Computed values

When bis(N,N'-diisopropylacetamidinato)manganese adsorbed on a full inhibitor layer of (dimethylamino)trimethylsilane (bound by SiMe3(NMe2) + H* → SiC3H9* + C2H7N; 2.8 per nm²) on amorphous SiO2 with 4.1 OH/nm² (in-plane cell area 1.45 nm², pressure of the gas 10 Pa) is calculated with transition-state theory on r2SCAN+rVV10 (remark: not checked against measurements; one patch of a glass that a learned potential made; the slab has a lower form; with estimated vibrations), the base-10 logarithm of the equilibrium fractional coverage of the intact adsorbate at 250 °C, without reactions is -8.7.
When the reaction [C4H9S]* + ZrCl4 → Cl* + [C4H9S]ZrCl3 at a full inhibitor layer of butanethiol (bound by BuSH + OH* → C4H9S* + H2O; 3.3 per nm²), less one molecule per cell, on amorphous HfO2 with 6.7 OH/nm² (in-plane cell area 1.19 nm², pressure of the gas 10 Pa) is calculated with transition-state theory on optB88-vdW//r2SCAN+rVV10 (remark: not checked against measurements; from a constrained structure, not a true saddle; one patch of a glass that a learned potential made; the separated products may be too high; with estimated vibrations), the log10(r_net / s⁻¹) per site at 150 °C, competing reactions neglected is -6.2, the log10(r_net / s⁻¹) per site at 250 °C, competing reactions neglected is -0.9 and the log10(r_net / s⁻¹) per site at 350 °C, competing reactions neglected is 1.6.
We ran optB88-vdW//r2SCAN+rVV10 on the reaction MoO2Cl2 → MoO2Cl* + Cl* at a full inhibitor layer of hexafluoroacetylacetone (enol) (bound by Hhfac → C5HO2F6* + ½ H2; 2.8 per nm²), less one molecule per cell, on bare TiN(100) (1.78 nm² cell) (remark: not checked against measurements; its electronic state is in doubt) and found that its ETS − E(separated reactants) is -1.96 eV, its energy barrier with respect to the adsorbed state is 0.61 eV, its shift of the transition-state energy by the inhibitor, inhibited less uninhibited surface, each at its best site is 1.52 eV and its energy of the adsorbed products relative to the separated reactants is -2.12 eV.
We ran transition-state theory on rev-vdW-DF2//r2SCAN+rVV10 on the reaction [C4H9S]* + Hf(NMe2)4 → NMe2* + [C4H9S]Hf(NMe2)3 (Hf(NMe2)4 = tetrakis(dimethylamido)hafnium) at a full inhibitor layer of butanethiol (bound by BuSH + OH* → C4H9S* + H2O; 3.8 per nm²) on disordered RuO2/Ru(0001) with 3.8 OH nm⁻², a stand-in for ruthenium's native oxide (in-plane cell area 1.57 nm², pressure of the gas 10 Pa) (remark: not checked against measurements; from a constrained structure, not a true saddle; its electronic state is in doubt; one patch of a glass that a learned potential made; the separated products may be too high; with estimated vibrations) and found that its log10(r_net / s⁻¹) per site at 150 °C, competing reactions neglected is -18.2, its log10(r_net / s⁻¹) per site at 250 °C, competing reactions neglected is -15.7 and its log10(r_net / s⁻¹) per site at 350 °C, competing reactions neglected is -14.0.